Task: estimate the PBEsol result for the band of the scissor of NH2 bonded to Si (7 modes per cell) at the reacting site before the step N-H* + MoF6 → N-MoF5* + HF on β-Si3N4(0001) with NH2 and NH coverages of 6.0 and 6.0 nm⁻² (A_cell = 1.5 nm²) (remark: such values missed their lab check in r2SCAN+rVV10).
Answer: intensity-weighted centroid of the harmonic frequencies 1446 cm^-1

Task: estimate the HSE06 at r2SCAN's lattice result for a pair made of interstitial hydrogen and a carbon dopant on an oxygen site in α-quartz SiO2 (charge 0, C1 symmetry, local vibrational mode: the 2nd highest of 2, a bend or wag of H across its bond to C, in a phonon gap) (remark: its lab check passed, but had no case like this).
Answer: vibrational frequency in the harmonic approximation 924 cm^-1

Task: estimate the rev-vdW-DF2 result for the band of the bend of SiH bonded to three Si (8 modes per cell) at the reacting site after the step Si-H* + MoCl5 → Si-MoCl4* + HCl on Si(100)-(2×1), with one H on each dimer atom (1.2 nm² cell) (remark: the product may have lower forms).
Answer: intensity-weighted centroid of the harmonic frequencies 598 cm^-1

Task: estimate the PBEsol at r2SCAN's lattice result for a pair made of an oxygen vacancy defect and a carbon dopant on an aluminum site in corundum (Al2O3) (charge +1, C1 symmetry, local vibrational mode: the highest of 2, mainly a stretch of O-C) (remark: its lab check passed, but had no case like this).
Answer: vibrational frequency in the harmonic approximation 1142 cm^-1